Calculated properties

| Compound | Case | Theory | Remark | Result |
|---|---|---|---|---|
| a-SiO₂ with 4.1 Si-CH₃ groups/nm² | etch step (*O)2Si(CH3)2 + HF(g) + NH3(g) → (*O)2SiF(CH3) + CH4(g) + NH3(g) (HF replacing CH3, with NH3 as the proton's relay), at the Si that starts bonded to O at 1.64, O at 1.65, C at 1.84 and C at 1.85 Å, whose 1.84 Å bond breaks, 1.45 nm² cell | transition-state theory on r²SCAN+rVV10 | this method missed its lab check on barriers; a higher saddle may lie on the way; may include the release of crowding strain; one patch of a glass that a learned potential made; one site of one small amorphous model | log10 of the rate constant of crossing the barrier in s⁻¹ (from the adsorbed state, 25 °C) -12.2; log10 of the rate constant of crossing the barrier in s⁻¹ (from the adsorbed state, 250 °C) -2.3; log10 of the rate constant of crossing the barrier in s⁻¹ (from the adsorbed state, 600 °C) 3.0 |
| H-covered Si(110) surface, apart from the reacting sites | reaction SiH3CH3(g) → SiH3* + CH3* (dissociative adsorption) at two bonded surface atoms (bare Si and bare Si), 1.25 nm² cell | transition-state theory on HSE06-D3(BJ)//r²SCAN+rVV10 with a ωB97M-V cluster correction | r2SCAN+rVV10 missed its lab check on barriers | log10 of the rate constant of crossing the barrier in s⁻¹ (from the adsorbed state, 800 °C) 5.8; log10 of the rate constant of crossing the barrier in s⁻¹ (from the adsorbed state, 1000 °C) 6.8 |